First-principles data

HSE06 predicts that ReSTe in P-6m2 has a calculated band gap of 0.0 eV.